First-principles data

| Formula | Symmetry | Case | Functional | Remark | Trap level E<sub>t</sub> − E<sub>v</sub> (0/−) [eV] | Trap depth E<sub>c</sub> − E<sub>t</sub> (0/−) [eV] | expt. |
|---|---|---|---|---|---|---|---|
| alumina | Pna2<sub>1</sub>, orthorhombic | Mg at the Al position, Wyckoff position 4a (0.18, 0.66, 0.01) | r²SCAN with HSE06 band edges | further charges may be stable | 1.95 | 5.05 | Al2O3 (phase not stated): defect level above the valence band 0.7 eV (for Mg, acceptor on Al site, hole release energy) |